Simulation summary

| Compound | System | Method | Remark | Result |
|---|---|---|---|---|
| SiI* → I* + Si* step on silicon-terminated NiSi₂(111) | - | RPBE//rev-vdW-DF2 | not checked against measurements | reaction energy relative to isolated adsorbed species, without coadsorbate interactions -0.46 eV |
| the reaction MoO(PhEt)* → Mo(PhEt)* + O* on Mo(111) | PhEt: ethylbenzene | RPBE//rev-vdW-DF2 | this method puts whole depositions too far uphill | reaction energy relative to isolated adsorbed species, without coadsorbate interactions -0.28 eV |
| reaction Ir(MeCp)(chd)* + O* → Ir(MeCp)* + cyclo[CH(O)CHCH2CH2CHCH]* on Ir(211) | chd: 1,3-cyclohexadiene | r2SCAN+rVV10//rev-vdW-DF2 | this method puts whole depositions too far uphill | reaction energy relative to isolated adsorbed species, without coadsorbate interactions 0.04 eV |
| reaction Si(CH3)3(N(C(CH3)(NCH3))(CH3))* → Si(CH3)2(N(C(CH3)(NCH3))(CH3))* + CH3* on Ru(0001) | - | r2SCAN+rVV10//rev-vdW-DF2 | not checked against measurements | reaction energy relative to isolated adsorbed species, without coadsorbate interactions -1.38 eV |
| the reaction CH3CH(CH)NC(CH3)NCH(CH)CH3* + O* → CH3CH(C)NC(CH3)NCH(CH)CH3* + OH* on Co(0001) | - | r2SCAN+rVV10//rev-vdW-DF2 | not checked against measurements; its magnetic state may differ from rev-vdW-DF2's | reaction energy relative to isolated adsorbed species, without coadsorbate interactions 0.60 eV |
| TiN(111), with a full layer of O in the places of the next N, and H on one O in three | reaction Ru(chd)(CO)3 → Ru(chd)(CO)2* + CO (Ru(chd)(CO)3 = tricarbonyl(1,3-cyclohexadiene)ruthenium), 0.93 nm² cell | optB88-vdW//r2SCAN+rVV10 | not checked against measurements | energy change of reaction from isolated reactants to adsorbed products 0.10 eV; reaction energy to the fully separated products, referenced to the separated reactants 0.44 eV; energy required to desorb the gaseous product 0.34 eV |
| otherwise clean Si(001) 2×1 surface with one Sb atom in the nearest equivalent outermost-layer site not bonded to the site | reaction Cl* + H* → HCl(g) (recombinative desorption) at the two atoms of one dimer (Si-Cl and Si-H), in-plane supercell area 2.36 nm² | r2SCAN+rVV10 | not checked against measurements | energy of reaction to the separated products 2.98 eV; reaction energy to the adsorbed products, before desorption 2.66 eV; energy of desorption of the gaseous product 0.31 eV |
| C₂H₅(ads) → CH₃(ads) + CH₂(ads) on γ-TiAl(110) with Al termination | - | r2SCAN+rVV10//rev-vdW-DF2 | not checked against measurements; the slab's lower magnetic state isn't used | reaction energy relative to isolated adsorbed species, without coadsorbate interactions -0.24 eV |
| chlorinated α-Al2O3(0001), with 5.1 terminal Cl and 5.1 bridging OH per nm² | etch step *AlCl + *OH + HCl(g) → *AlCl-Cl + H2O(g) (HCl turning OH into H2O), 1.37 nm² slab cell | HSE06-D3(BJ)//r2SCAN+rVV10 | not checked against measurements; the product is barely a minimum | energy change from the separated reactants to the products as adsorbed, desorption not included 1.19 eV |
| (2×1)-reconstructed Ge(100) carrying one Cl on every dimer atom | etch step (*Ge)GeCl3 → *GeCl + GeCl2(g) (GeCl2 leaving; once the site has reacted with 2 Cl2), 1.28 nm² slab cell | HSE06-D3(BJ)//r2SCAN+rVV10 with a ωB97M-V cluster correction | not checked against measurements; includes the strain of a crowded layer | reaction energy to the adsorbed products, before desorption -0.20 eV |
| W(110) whose terrace holds 5.3 Cl atoms per nm² | etch step *WCl4 + *Cl → WCl5(g) (the W is an adatom, and takes Cl from the terrace), 1.13 nm² slab cell | rev-vdW-DF2//r2SCAN+rVV10 | not checked against measurements; the open-shell product is less sure | net reaction energy after product desorption 5.49 eV; ΔE_des of the gaseous product 5.10 eV |
| a-HfO₂ with an OH site density of 6.7 sites/nm² | reaction O-H* + Ru(EtCp)(dmpd) → O-Ru(EtCp)* + Hdmpd (Ru(EtCp)(dmpd) = (2,4-dimethylpentadienyl)(ethylcyclopentadienyl)ruthenium), in-plane cell area 1.19 nm² | optB88-vdW//r2SCAN+rVV10 | not checked against measurements; one patch of a glass that a learned potential made | energy change of reaction from isolated reactants to adsorbed products -0.93 eV; reaction energy to the fully separated products, referenced to the separated reactants 0.34 eV; energy required to desorb the gaseous product 1.27 eV |
| amorphous SiO₂ after drying, with exposed, strained Si and a free OH coverage of 1.4 per nm² | reaction O-H* + PCl3 → O-PCl2* + HCl, in-plane cell area 1.45 nm² | HSE06-D3(BJ)//r2SCAN+rVV10 | not checked against measurements; one patch of a glass that a learned potential made; the slab has a lower form | energy change of reaction from isolated reactants to adsorbed products -0.74 eV; reaction energy to the fully separated products, referenced to the separated reactants -0.50 eV; energy required to desorb the gaseous product 0.25 eV |
| H atom transfer from adsorbed SiH₂OCH₃ to the Si-terminated NbSi₂(101̄2) surface, leaving SiHOCH₃* | - | rev-vdW-DF2 | not checked against measurements; the surface itself rearranges | reaction energy relative to isolated adsorbed species, without coadsorbate interactions -0.22 eV |
| reaction AlCpI* → AlI* + (Cp)* on Al-terminated Al3Ta(110) | - | optB88-vdW//rev-vdW-DF2 | this method puts whole depositions too far uphill; the surface itself rearranges | reaction energy relative to isolated adsorbed species, without coadsorbate interactions 0.33 eV |
| Rh(111) whose terrace holds 6.0 Cl atoms per nm² | etch step *RhCl2 + *Cl → RhCl3(g) (the Rh is an adatom, and takes Cl from the terrace), 0.99 nm² slab cell | r2SCAN+rVV10 | not checked against measurements; another form of the site takes a further ligand with no barrier; r2SCAN+rVV10's magnetism here may be an artefact; the open-shell product is less sure | net reaction energy after product desorption 3.78 eV |
| the reaction Al(CH2CHCH2)I2* → AlI2* + CH2CHCH2* on Al/Co-terminated CoAl(110) | - | r2SCAN+rVV10//rev-vdW-DF2 | this method puts whole depositions too far uphill; an adsorbate has partly split; close to its periodic image, so may depend on the cell's size; a bond is so stretched that an adsorbate may be little more than its pieces; the slab's lower magnetic state isn't used | reaction energy relative to isolated adsorbed species, without coadsorbate interactions -0.44 eV |
| reaction Mo(cyclo[CCHCHCHCH])(Cp)* → Mo(Cp)* + cyclo[CCHCHCHCH]* on Si-terminated tetragonal MoSi2(112) | - | rev-vdW-DF2 | this method puts whole depositions too far uphill | reaction energy relative to isolated adsorbed species, without coadsorbate interactions -1.00 eV |
| Si(100)-(2×1), with one F on each dimer atom | etch step (*Ge)SiF3 + F2(g) → *GeF + SiF4(g) (F2 breaking the last Si-Ge back bond; once the site has reacted with 2 F2; Ge in place of two of the site's Si neighbours), 1.18 nm² cell | ωB97M-V//r2SCAN+rVV10 | not checked against measurements | energy of the separated products relative to the separated reactants -6.78 eV |
| reaction O2* → 2 O* on Ni-terminated δ-Ni2Si(100) (axes b < a < c) | - | RPBE//rev-vdW-DF2 | not checked against measurements | reaction energy relative to isolated adsorbed species, without coadsorbate interactions -3.47 eV |
| the reaction CH3CH2CH2* → CH3CH2CH* + H* on Pt(111) | - | rev-vdW-DF2 | not checked against measurements | reaction energy relative to isolated adsorbed species, without coadsorbate interactions -0.05 eV |
| hydrogen-passivated silicon (001) 2×1 surface with one buried P atom just under the reaction site | reaction H* + H* → H2(g) (recombinative desorption) at the two atoms of one dimer (Si-H and Si-H), in-plane supercell area 2.36 nm² | r2SCAN+rVV10 | not checked against measurements | energy of reaction to the separated products 1.28 eV; reaction energy to the adsorbed products, before desorption 1.25 eV; energy of desorption of the gaseous product 0.03 eV |
| amorphous Si3N4 with 4.3 NH2 and 4.3 NH per nm² | reaction N-H* + Si(nPr)Cl3 → N-Si(nPr)Cl2* + HCl (Si(nPr)Cl3 = trichloro(propyl)silane), 1.16 nm² cell | r2SCAN+rVV10 | not checked against measurements; its edge-sharing tetrahedra may be unusually reactive; one patch of a glass that a learned potential made; the slab has a lower form | energy change of reaction from isolated reactants to adsorbed products -0.34 eV; reaction energy to the fully separated products, referenced to the separated reactants -0.04 eV; energy required to desorb the gaseous product 0.30 eV |
| reaction Al(N(CH3)2)2* → Al(N(CH3)2)* + N(CH3)2* on Al-terminated θ-CuAl2(001) | - | RPBE//rev-vdW-DF2 | this method puts whole depositions too far uphill | reaction energy relative to isolated adsorbed species, without coadsorbate interactions 0.31 eV |
| CH₃NHCH₂* → CH₃NHCH* + H* step on the Si-terminated RhSi(011) slab (MnP prototype, axes b < a < c) | - | rev-vdW-DF2 | not checked against measurements | reaction energy relative to isolated adsorbed species, without coadsorbate interactions 0.34 eV |
| the reaction SiCl2F2* → SiClF2* + Cl* on Si/Ti-terminated C54-TiSi2(131) (axes a < b < c) | - | RPBE//rev-vdW-DF2 | not checked against measurements | reaction energy relative to isolated adsorbed species, without coadsorbate interactions -1.92 eV |
| SiI₂OC(CH₃)(CHC(CH₃)(O))(a) fragmentation to acac(a) + SiI₂(a) on (011)-oriented PtSi with a terminating layer of Si (axes chosen so that b < a < c) | acac: acetylacetonate | rev-vdW-DF2 | not checked against measurements | reaction energy relative to isolated adsorbed species, without coadsorbate interactions 0.74 eV |
| elementary step CH₃CH* + * → CH₂CH* + H* on tetragonal WSi₂(112) with Si termination | - | RPBE//rev-vdW-DF2 | not checked against measurements; the surface itself rearranges | reaction energy relative to isolated adsorbed species, without coadsorbate interactions 0.01 eV |
| bare TiO₂-terminated tetragonal SrTiO₃(001) | etch step *Ti + *OH + HBr(g) → *Ti-Br + H2O(g) (HBr turning OH into H2O, with its Br going to Ti; once the site has reacted with 1 HBr), 1.21 nm² slab cell | RPBE//r2SCAN+rVV10 | not checked against measurements; the reference surface relaxed to a lower form | energy of the separated products relative to the separated reactants -0.19 eV; energy change from the separated reactants to the products as adsorbed, desorption not included -0.68 eV; ΔE_des of the gaseous product 0.49 eV |
| phosphosilicate glass (P/Si molar ratio 0.125, simulated as Si₃₂P₄O₇₄) | reaction P-O + H2 → P-H + H-O of one molecule with one P-O bond, one scissile bond (1.55 Å, chosen for a low TS), attacked P center bound to 4 O, leaving-group O to 1 P and 1 Si at 147° to the scissile bond | r2SCAN+rVV10 | this method missed its lab check on reaction energies; the glass is a bond-switching model | E(product) − E(empty glass) − E(free molecule) 0.64 eV |
| Cu(111) whose terrace holds 4.6 Cl atoms per nm² | etch step *CuCl + *Cl → CuCl2(g) (the Cu is an adatom, and takes Cl from the terrace), 0.88 nm² slab cell | rev-vdW-DF2//r2SCAN+rVV10 | not checked against measurements | reaction energy to the adsorbed products, before desorption -0.36 eV |
| H atom transfer from adsorbed CH₃OH to the Si-terminated Mo₅Si₃(110) surface, leaving CH₃O* | - | RPBE//rev-vdW-DF2 | not checked against measurements | reaction energy relative to isolated adsorbed species, without coadsorbate interactions -1.09 eV |